First-principles data

- LaNi2In [Pmma], r2SCAN structure, axes b < a < c: r2SCAN + Boltzmann transport with a constant relaxation time (remark: this method missed its lab check on Hall coefficients for a constant mean free path) ordinary weak-field Hall coefficient at 295 K (negative if electron-like) (field along a) 1.80 ×10⁻¹⁰ m³/C, ordinary weak-field Hall coefficient at 295 K (negative if electron-like) (field along b) -5.33 ×10⁻¹⁰ m³/C, ordinary weak-field Hall coefficient at 295 K (negative if electron-like) (field along c) -0.160 ×10⁻¹⁰ m³/C, ordinary weak-field Hall coefficient at 295 K (negative if electron-like) (averaged over directions) -1.23 ×10⁻¹⁰ m³/C
- germanium (100) surface in the 2×1 reconstruction with one chlorine atom at each end of every dimer, etch step (*Ge)2(*GeCl)GeCl + MeOH(g) → (*Ge)2(*GeCl)Ge(OCH3) + HCl(g) (MeOH replacing Cl), cell area 1.28 nm²: r2SCAN+rVV10 (remark: this method missed its lab check on barriers; the saddle may be that of another motion) activation barrier (from the adsorbed state) 0.70 eV, transition-state energy (relative to the separated reactants) 0.30 eV, reverse barrier (from the adsorbed products) 0.13 eV, overall barrier (largest rise from any state to a later one, desorption included) 0.84 eV
- atomic C on the Si-terminated TaSi2(10-12) surface, 1.0 C atoms/nm², most stable site: rev-vdW-DF2 vibrational frequency of C in the fixed host (lowest of three modes) 457 cm⁻¹, vibrational frequency of C in the fixed host (middle of three modes) 586 cm⁻¹, vibrational frequency of C in the fixed host (highest of three modes) 607 cm⁻¹
- methylated amorphous SiO2 (a model of SiOCH), with 2.8 Si-CH3 and 1.4 OH per nm², methoxo(methyl)bis(methylcyclopentadienyl)hafnium adsorbed, 1.45 nm² cell: r2SCAN+rVV10 (remark: one patch of a glass that a learned potential made; the slab may have a lower form) shortest distance from the molecule's O to the surface's H 1.61 Å, elongation of the molecule's most stretched Hf-O bond on adsorption 4 %, net Bader charge of the adsorbed molecule 0.05 e
- alpha-GeTe [R3m], interstitial Si: DFT-HSE06 (remark: this charge state isn't settled) distance from the Si atom to its nearest neighbour, Ge (charge +4) 2.35 Å
- reaction Ru(Me-amd)(CO)* → Ru(Me-amd)* + CO* on Ru(0001), Me-amd: N,N'-dimethylacetamidinate: RPBE//rev-vdW-DF2 (remark: close to its periodic image, so may depend on the cell's size) activation barrier from the adsorbed reactant 0.37 eV
- amorphous InGaZnO4 of low density (4.75 g/cm³), O atom (neighbours Ga at 1.81 Å (which has 4 O), In at 2.04 Å (4 O), Zn at 2.40 Å (5 O); 3.43 Å from the defect) at an O vacancy (charge 0; the missing O was bonded to 1 In and 2 Zn; nearest metals In at 2.0 Å, Zn at 2.2 Å, Zn at 2.6 Å, Ga at 3.1 Å and Ga at 3.3 Å): HSE06 on r2SCAN geometries (remark: such values missed their lab check; a learned potential made the glass; includes a lasting rearrangement of the glass) quadrupole coupling C_Q of ¹⁷O 4.98 MHz, field-gradient asymmetry η 0.89
- gas-phase dissociation ZnEtI⁻ → ZnEt⁻ + I: ωB97M-V//ωB97X-D3(BJ) (remark: not checked against measurements) dissociation energy at 0 K 3.03 eV
- clean Si(001)-2×1 at an in-plane strain of −1.5%, reaction Ge (adatom) + Si (top layer) → Ge (top layer) + Si (adatom) (an adatom's exchange into the top layer), 2.29 nm² supercell: transition-state theory on RPBE//r2SCAN+rVV10 (remark: not checked against measurements; a bare dimer is flat rather than buckled in some state; a spin crossing wasn't calculated; its electronic state is in doubt) log10 of the rate constant of crossing the barrier in s⁻¹ (400 °C) 3.7, log10 of the rate constant of crossing the barrier in s⁻¹ (600 °C) 5.8, log10 of the rate constant of crossing the barrier in s⁻¹ (800 °C) 7.2, log10 of the rate constant of crossing the barrier in s⁻¹ (1000 °C) 8.1
- Er-substituted anatase TiO2 with 2 Er on the Ti sublattice and 1 vacancy on the O sublattice per 8 f.u., most stable of the configurations tested, unstressed, P1 space group, axes in the ideal anatase setting with a ≤ b: DFT (LDA) (remark: not checked against measurements; the anatase cell is probably only metastable; the anatase cell is partly reconstructed; an anion lies between two sites, so this means little; includes local shifts around the defects) mean polar displacement of Ti along a 0.050 Å, mean polar displacement of Ti along b 0.007 Å, mean polar displacement of Ti along c 0.058 Å, ionic polarization from formal charges 13.7 μC/cm²
- bare Co(0001), reaction [C2H5O]* + MoO2Cl2 → Cl* + [C2H5O]MoO2Cl* at a full inhibitor layer of ethanol (bound by EtOH → C2H5O* + ½ H2; 5.4 per nm²), less one molecule per cell,, 1.47 nm² cell: rev-vdW-DF2//r2SCAN+rVV10 (remark: not checked against measurements; a lower path may exist; the reference layer relaxed to a lower form; the top may be a constrained point on the way into the layer) transition-state energy (relative to the separated reactants) -0.15 eV
- carbon [Fd-3m], substitutional Li, most stable configuration of each charge state: DFT-r2SCAN (remark: the spin is unsure) transition level above valence band (+1/0) 0.51 eV, pressure coefficient of the transition level's height above the valence band (+1/0) 1 meV/GPa, pressure coefficient of the transition level's depth below the conduction band (+1/0) 4 meV/GPa
- (101) symmetric tilt grain boundary about the [010] axis in θ-CuAl2, with W replacing Cu, 4.34 solute atoms/nm²: LAK + Landauer transport (remark: the same calculation in r2SCAN missed its lab check on pure metals' clean boundaries; a lower structure of the clean boundary exists; the solute changed the boundary's structure; may not be converged) specific resistance added to the clean boundary's 1.84 fΩ m², specific resistance 2.51 fΩ m², mean electron reflection probability 70.6 %, Landauer conductance per area 0.2810 ×10¹⁵ S/m²
- tetragonal (P42/nmc) ZrO2 with Ga on 3.12% of the cation sites and Nb on 3.12% of the cation sites, stress-free, one quasi-random Zr30GaNbO64 cell: DFT-PBEsol (remark: the same calculation in r2SCAN+rVV10 missed its lab check) mean static permittivity (at fixed strain) 54.3, lowest principal static permittivity (at fixed strain) 19.8, middle principal static permittivity (at fixed strain) 70.0, highest principal static permittivity (at fixed strain) 73.1
- 3C-silicon carbide, Nb at the Si position, charge state +1, free-carrier scattering neglected, defect concentration 1 × 10²⁰ cm⁻³: PBEsol (partly with r2SCAN force constants) + T-matrix and Boltzmann transport (remark: the same calculation in r2SCAN missed its lab check on dopants that give free carriers; may not be converged in the phonon mesh; from a small supercell, whose images affect the defect strongly) lattice thermal conductivity at 300 K (with only the defect's mass change) 217 W/(m K)
- alpha-alumina [R-3c], N at the O position, net charge +3 e: DFT-r2SCAN (remark: such values missed their lab check, which had only other elements) initial-state Al 2p binding-energy shift from the perfect crystal (one atom 2.0 Å from the defect's centre, the lower in value of 2 sorts there) 1.25 eV, initial-state Al 2p binding-energy shift from the perfect crystal (one atom 2.0 Å from the defect's centre, the higher in value of 2 sorts there) 1.64 eV, initial-state Al 2p binding-energy shift from the perfect crystal (one atom 2.1 Å from the defect's centre) 1.56 eV, initial-state Al 2p binding-energy shift from the perfect crystal (one atom 2.7 Å from the defect's centre) 1.22 eV, initial-state Al 2p binding-energy shift from the perfect crystal (one atom 3.1 Å from the defect's centre) 1.53 eV
- the gas-phase ion-pair formation e⁻ + Fe(C2Me2)(CO)3 → Fe(CO)3⁻ + MeC≡CMe⁺ + e⁻, C2Me2: 2-butyne: r2SCAN-D4//ωB97X-D3(BJ) (remark: not checked against measurements; the double hybrid and the other functionals disagree; a ground state's spin is unsure) thermochemical threshold energy at 0 K 9.18 eV
- the gas-phase dissociative ionization e⁻ + PtO(OH) → PtO⁺ + OH + 2 e⁻: r2SCAN-D4//ωB97X-D3(BJ) (remark: not checked against measurements) thermochemical threshold energy at 0 K 13.60 eV
- an O vacancy near the interface of amorphous Al2O3 on amorphous InGa3Zn2O8, 3.1 Å into the amorphous Al2O3 from interface 2, at a site bonded to 3 Al: TASK (remark: one site in one model; shallow levels aren't counted; a lower structure may be missing) stable charge across the gap of amorphous InGa3Zn2O8 2 e
- gas-phase reaction Sc(dmamp)3 → Sc(dmamp)2 + dmamp, dmamp: 1-dimethylamino-2-methyl-2-propoxo: ωB97M-V//PBE0-D3(BJ) (remark: not checked against measurements; the functionals disagree widely) bond dissociation enthalpy at 298 K 546.3 kJ/mol, Gibbs energy of reaction at 298 K and 1 bar 474 kJ/mol, Gibbs energy of reaction at 500 K and 1 bar 424 kJ/mol, Gibbs energy of reaction at 700 K and 1 bar 374 kJ/mol
- amorphous Ta2O5 with 4.7 OH/nm², reaction O-H* + MoO2Cl2 → O-MoO2Cl* + HCl at a full inhibitor layer of aniline (bound by aniline + OH* → C6H6N* + H2O; 3.9 per nm²), less one molecule per cell,, A = 1.27 nm², P = 10 Pa: transition-state theory on optB88-vdW//r2SCAN+rVV10 (remark: not checked against measurements; one patch of a glass that a learned potential made; the slab has a lower form; with estimated vibrations) log10 of the net rate per site in s⁻¹, ignoring competing reactions (250 °C) 0.0, log10 of the net rate per site in s⁻¹, ignoring competing reactions (400 °C) -0.1, log10 of the net rate per site in s⁻¹, ignoring competing reactions (550 °C) -0.2
- clean W(110) surface, C atom (in C8H22MoN4; bonded to 2 H and N, and to W of the surface) of reacted Mo(NMe2)4 (split into C8H22MoN4 (on W) and 2 × H (on W)), surface concentration Γ = 0.88 nm⁻²: r2SCAN ΔSCF on r2SCAN+rVV10 geometries (remark: its lab check passed, but had no case like this; other products may be lower) core-level C 1s binding energy (from the Fermi level, calibrated to one measured line) 283.71 eV
- zinc-blende GaP [F-43m], Sb on Ga's site: DD-RSH-CAM (remark: a charge may not be stable) lowest stable charge -1 e
- clean Cu(111) surface, reaction HfCl4 → HfCl3* + Cl* at a full inhibitor layer of ethanol (bound by EtOH → C2H5O* + ½ H2; 4.7 per nm²), A = 1.48 nm², P = 10 Pa: transition-state theory on r2SCAN+rVV10 (remark: not checked against measurements; from a constrained structure, not a true saddle; includes a rearrangement of the surface; the inhibitors move aside, over an unknown barrier; the top may be a constrained point on the way into the layer; with estimated vibrations) log10 of the net rate per site in s⁻¹, ignoring competing reactions (150 °C) 0.8, log10 of the net rate per site in s⁻¹, ignoring competing reactions (250 °C) 0.9, log10 of the net rate per site in s⁻¹, ignoring competing reactions (350 °C) 1.0